| compound | symmetry | system | theory | average DOS within approximately ±0.2 eV of the Fermi level [states/eV per atom] |
|---|---|---|---|---|
| CuAgSb | I4/mmm, No. 139 | - | BEEF-vdW | 0.376 |
| GaIr$_2$LaGe | P4/nmm, No. 129 | (100)-oriented surface, 12.6 Å thick layer | HISS | 0.388 |